First-principles data

When the (100) monoclinic InGa2As3 surface [C2, #5] (12.3-Å-thick slab) is calculated with HSE06, the mean distance to the nearest neighbour is 2.479 Å, the distance between the film's outermost nuclei is 10.72 Å and the shortest distance between two atoms is 2.418 Å.

We ran HSE06 on a two-dimensional crystal of rhombohedral SnInSbTe4 [R3m, #160] (1L) and found that its calculated band gap is 0.60 eV.

When the (110) surface of Y5PdCu4 [P4/mmm] (9.7 Å film) is calculated with SOGGA, the calculated band gap is 0.00 eV.

When Ru substituting for Rh in Sr2Rh2Ga3 [C2/m] (1 in 8) is calculated with HSE06, the substitution energy is 1.18 eV.